{"formula": "OH-terminated m-HfO2(-111) (terminal OH: 2.3 nm⁻², bridging OH: 2.3 nm⁻²)", "case": "Hf atom (in C13H17HfO; bonded to O and 10 C, and to O of the surface) of the adsorbed product of the step O-H* + Hf(MeCp)2Me(OMe) → O-Hf(MeCp)2(OMe)* + CH4, coverage 0.76 × 10¹⁴ cm⁻²", "xc": "PBEsol ΔSCF on r2SCAN+rVV10 geometries", "remark": "not checked against measurements; the product may have lower forms; less sure for a transition metal in a compound", "core-level Hf 4f7/2 binding-energy shift (relative to Hf bonded to O and 11 C in gaseous Hf(MeCp)2Me(OMe)) [eV]": 0.50}